Calculated properties

Within HSE06 hybrid DFT, Pd at the Hf position (Pd(Hf)) in monoclinic hafnia (space group P2₁/c) (charge -3, spin 1/2, about C1 symmetry, nucleus: Hf with 7 O at 1.95 to 2.29 Å, 3.67 Å from the atom with the most spin) (remark: hardly checked against measurements for such a metal; the isotropic part lacks core polarization) is found to have a ¹⁷⁷Hf A-tensor eigenvalue of smallest magnitude of 3.73 MHz, an intermediate-magnitude principal value of the ¹⁷⁷Hf hyperfine tensor of 4.53 MHz and a largest-magnitude principal value of the ¹⁷⁷Hf hyperfine tensor of 5.13 MHz.